{"compound": "YRhGe", "space_group": "Cmcm", "method": "r2SCAN", "color coordinate L*": 80, "a*": -3, "b* coordinate in CIELAB colour space": 5, "C* (CIELAB color)": 6}